First-principles data

Ge4SiSn7 (P3m1, no. 156), neutral Si-on-Ge antisite defect (site 1 of 4), 36-atom host supercell, chemical potentials taken from the elemental phases by optB88-vdW → formation energy 0.35 eV
O2Si (C2/c, no. 15), Br-on-O substitution (site 1 of 3), 4.17% Br doping by HSE → theoretical widest gap near the Fermi level 3.022 eV, theoretical gap between filled and empty levels 2.612 eV, net spin moment of the cell 1 μB, largest spin moment on one atom 0.133 μB [measured: undoped O2Si (phase not stated): band gap = 9.0 eV (indirect)]
HfRhRuZr (F-43m, no. 216), neutral Zr-on-Hf antisite defect, periodic cell with 32 atoms by r2SCAN+SOC → density of states within about 0.4 eV of the Fermi level 0.737 states/eV per atom
Hf2TiVN4 (R-3m), (11-20) surface, 4.6 Å film by GGA-PBEsol → mean distance to the nearest neighbour 2.073 Å, distance between the film's outermost nuclei 3.038 Å, shortest distance between two atoms 1.972 Å
NiPd3Rh8Ti4 (I4/mmm, no. 139) by r²SCAN → volume 14.0 Å³/atom
Co3Ni2Ru5 (Amm2, no. 38) by SevenNet-l3i5 (machine-learned potential) → bulk modulus 252 GPa
Au2Ba3Ge4, (001)-oriented slab, approximately 9 Å thick, indexed in the unit cell of the ordered structure by HSE → work function 3.28 eV
LaRh4Sn6 (I-42m, no. 121), In-on-Sn substitution (site 1 of 2), 1 of 18 replaced by r²SCAN → substitution energy -0.33 eV
Mg2LaAu4Zn (R-3m) by GGA-PBEsol → volume 19.6 Å³/atom
YHf5N6 (C2/m), neutral N vacancy (site 1 of 2), 36-atom cell by r²SCAN → mean outward shift of the defect site's first shell of neighbours 0.024 Å, largest shift of a host atom 0.057 Å
Au3CuNi2Sn6 (P-31m, no. 162), (11-20) surface plane, film thickness 7.2 Å by HSE → density of states within about 0.2 eV of the Fermi level 0.416 states/eV per atom
Ca2Pt3InGa4 (C222), Ge substituting for Ga (site 1 of 3), 1 in 12 by HSE → density of states within about 0.4 eV of the Fermi level 0.378 states/eV per atom